DFT results

| crystal | space group | method | bulk modulus [GPa] |
|---|---|---|---|
| FeCoNi₃ intermetallic | Cmcm, orthorhombic | MEAM (force field) | 192 |
| NbPd intermetallic | P4/mmm, tetragonal | PET-MAD-S 1.6 (machine-learned potential) | 188 |
| L12 CrNi₃ | - | MEAM (force field) | 189 |
| NbSe₂H | R3m, rhombohedral | rVV10 | 53 |
| MgAgBi intermetallic | F4̄3m, cubic | PBEsol | 59 |
| TiPdNiAu intermetallic | I4̄m2, tetragonal | PBEsol | 200 |
| VCr₇Fe intermetallic | Fmm2, orthorhombic | MACE-MPA-0 (machine-learned potential) | 220 |
| sodium silver zirconium selenide (NaAg₃ZrSe₄) | P4̄3m, cubic | BLYP | 24 |